{"formula": "amorphous In-Ga oxide (In:Ga = 2:1)", "case": "O atom (bonded to 2 In and 1 Ga at 1.85 to 2.25 Å), defect-free, quenched sample 1", "xc": "HSE06 on r²SCAN geometries", "remark": "such values missed their lab check; a learned potential made the glass", "C_Q (e²qQ/h) of ¹⁷O [MHz]": -2.53}
{"formula": "alpha-Al2O3", "case": "C-for-O substitution, charge +1, spin 1/2, about C1 symmetry, nucleus: Al with 5 O at 1.85 to 2.00 Å and 1 C at 2.06 Å, 2.06 Å from the atom with the most spin", "xc": "HSE06", "remark": "this charge is never the stable one; the isotropic part lacks core polarization", "²⁷Al isotropic hyperfine coupling constant [MHz]": 47.5, "²⁷Al dipolar hyperfine coupling b (A∥ = a_iso + 2b) [MHz]": 7.52}
{"formula": "aluminum at the coincidence-lattice interface between the (110) face of Mo and the (0001) face of Ru", "case": "1 solute per 1.05 nm², 15:16 surface unit cell match, twist angle 24.7°, Ru strain 3% and 0.9%", "xc": "PBEsol", "remark": "the same calculation in r2SCAN missed its lab check; an idealized interface, with no sites tried inside the Ru", "change in ideal work of separation per segregant atom, Rice-Wang thermodynamic model, segregant on the Ru fracture surface (negative if embrittling) [eV]": 0.08}
{"formula": "4-formula-unit SrTiO3 perovskite supercell with 1 La substituted for Sr and 1 Al for Ti", "case": "epitaxial (001) film at a biaxial strain of +1%, most stable of the arrangements tested, P1 structure", "xc": "LDA", "remark": "not checked against measurements; for one orientation of the dopants", "strain-induced energy change ΔE from the zero-stress state [meV per formula unit]": 20.2, "average in-plane stress σ_avg (> 0 for tension) [GPa]": 3.8}
{"formula": "SiO2(101) surface (α-cristobalite) bearing 4.9 OH/nm² as single silanols", "case": "reaction O-Si(nPr)Cl2* + H2O → O-Si(nPr)Cl(OH)* + HCl (co-reactant's ligand exchange; following O-H* + Si(nPr)Cl3 → O-Si(nPr)Cl2* + HCl; the grafted Si is bonded to one O of the surface), cell cross-section 1.63 nm² parallel to the surface", "xc": "RPBE//r²SCAN+rVV10", "remark": "not checked against measurements", "E_ads of the unreacted molecule (negative = bound) [eV]": -0.19, "reaction energy ΔE, separated reactants → separated products [eV]": -0.31, "reaction energy for the lowest-energy site found, between separated reactants and separated products [eV]": -0.22, "reaction energy ΔE, separated reactants → adsorbed products (before desorption) [eV]": -0.45, "E_des of the gaseous product [eV]": 0.13}
{"formula": "two-atom system of uncharged Na and Sn in free space", "case": "lowest electronic state found, relative to the separated-atom limit", "xc": "scalar-relativistic CCSD(T)", "remark": "not checked against measurements", "interatomic potential energy U(r) at r = 0.25 Å [eV]": 6110.9, "interatomic potential energy U(r) at r = 0.3 Å [eV]": 4037.1, "interatomic potential energy U(r) at r = 0.35 Å [eV]": 2818.1, "interatomic potential energy U(r) at r = 0.4 Å [eV]": 2015.1, "interatomic potential energy U(r) at r = 0.45 Å [eV]": 1453.7, "interatomic potential energy U(r) at r = 0.5 Å [eV]": 1066.4}
{"formula": "the C54 TiSi2(001) / C11b WSi2(110) junction", "case": "listed from the bottom up, strained by up to 2.7%, close-packed rows parallel, with a the shortest axis and c the longest", "xc": "RPBE", "remark": "the same calculation in r2SCAN missed its lab check; an idealized interface", "adhesion work Wa of WSi2 on underlying TiSi2 [J/m²]": 3.77}
{"formula": "gaseous CH3C(CH3)NH", "xc": "PBE0-D3(BJ)", "total dipole moment [D]": 2.50, "highest occupied molecular orbital energy [eV]": -7.42, "calculated HOMO-LUMO gap (E_LUMO − E_HOMO) [eV]": 7.16, "zero-point energy, E_ZPE [kJ mol⁻¹]": 254.2, "standard entropy S° at 298 K [J/(mol K)]": 296}
{"formula": "monoclinic HfO2", "sg": "P2_1/c, no. 14", "case": "Na-for-Hf substitution, M_tot = 1 μ_B at q = 0, M_tot = 0 μ_B at q = -1, metastable state at q = -1", "xc": "r²SCAN", "remark": "from an extrapolated curve; such values missed their lab check", "relaxation energy in charge state 0, from the equilibrium geometry of charge state -1 [eV]": 1.04}
{"formula": "gas-phase dissociation GaMe(OEt)⁺ → Ga(OEt)⁺ + CH3", "xc": "ωB97M-V//ωB97X-D3(BJ)", "remark": "not checked against measurements", "dissociation energy (T = 0 K) [eV]": 3.24}
{"formula": "CHC(O)CC(C)O* + O* → CC(O)CC(C)O* + OH* on Mo(321)", "xc": "optB88-vdW//rev-vdW-DF2", "remark": "not checked against measurements", "reaction energy for separately adsorbed reactants and products [eV]": 0.86}
{"formula": "the reaction Ru(cymene)(chd)* → Ru(cyclo[C(CH(CH3)2)CHCHC(CH2)CHCH])(chd)* + H* on Ru(0001) precovered with 3.8 NH per nm²", "case": "1.59 nm² cell, chd: 1,3-cyclohexadiene, cymene: p-cymene", "xc": "RPBE//rev-vdW-DF2", "remark": "it binds differently on the clean surface", "ΔEa,app (covered − clean), with gas-phase reference states [eV]": 0.88}
{"formula": "bare c(4×4)β-reconstructed GaAs(001) surface", "case": "reaction AsH3(g) → AsH2* + H* (dissociative adsorption) at the two atoms of one dimer (bare As and bare As), mid-block dimer, 1.28 nm² periodic cell", "xc": "rev-vdW-DF2//r²SCAN+rVV10", "remark": "not checked against measurements", "E_ads of the unreacted molecule (negative = bound) [eV]": -0.24}
{"formula": "two-atom system of uncharged Cu and In in free space", "case": "lowest electronic state found, relative to the separated-atom limit", "xc": "scalar-relativistic CCSD(T)", "remark": "not checked against measurements", "interatomic potential energy U(r) at r = 0.8 Å [eV]": 399.2, "interatomic potential energy U(r) at r = 0.9 Å [eV]": 252.2, "interatomic potential energy U(r) at r = 1.2 Å [eV]": 63.53, "interatomic potential energy U(r) at r = 1.3 Å [eV]": 39.88, "interatomic potential energy U(r) at r = 1.4 Å [eV]": 25.02, "interatomic potential energy U(r) at r = 1.5 Å [eV]": 15.49}
{"formula": "sinoite (Si2ON2)", "case": "F-for-N substitution", "xc": "r²SCAN with HSE06 band edges", "remark": "the host's gap may be too narrow; the carriers probably lie mostly on the host's atoms", "charge-state transition level (+2/0) referenced to the VBM [eV]": 2.64, "charge-state transition level (+2/0) under the CBM [eV]": 3.97}
{"formula": "Si-terminated C49-TiSi2(021) slab (cell edges a < c < b) with adsorbed CHNH2", "xc": "optB88-vdW//rev-vdW-DF2", "remark": "the same calculation in rev-vdW-DF2 missed its lab check", "formation energy w.r.t. CH4(g) + NH3(g) + H2(g) [eV]": 0.90}